DFT results

VSe₂ (space group P6̄m2, no. 187), isolated sheet, 4 layers; r2SCAN+D3(BJ); electron affinity 5.27 eV
VSe (space group Cmcm, no. 63), substitutional Co on the vanadium site, 1 in 16; GGA-PBEsol; substitution energy 1.08 eV
Rb2WBr6 (space group Fm-3m), (111) surface, 17.9 Å film; MS-PBEl; density of states within about 0.2 eV of the Fermi level 1.313 states/eV per atom
Cu₄In₃AlO₈ (space group P3̄m1, no. 164), neutral In monovacancy (site 2 of 2), 48-atom cell, from the pure elements; r²SCAN; formation energy 6.65 eV
Mn₂Ni₄Au₂N (space group I4/mmm, no. 139); GGA-PBEsol (remark: not the ground state); lattice constant a 5.378 Å; lattice constant c 7.344 Å; density 11.77 g/cm³; mean distance to the nearest neighbour 2.090 Å; mean distance from Ni to its nearest neighbour 1.935 Å
fluorite-type PtSn₂; GGA-PBEsol; density of states within about 0.4 eV of the Fermi level 0.365 states/eV per atom
In₃Al₃P₂As₄ (space group C222, no. 21), neutral Al-on-In antisite (next to 2 As and 2 P), 24-atom cell, from the pure elements; HSE06 (remark: doubtful: it includes the strain energy of another functional's geometry); formation energy -0.54 eV
TaNb₂WS₈ (space group R3m, no. 160), neutral S monovacancy (site 6 of 8), 36-atom cell, from the pure elements; r2SCAN+D3(BJ); formation energy 2.61 eV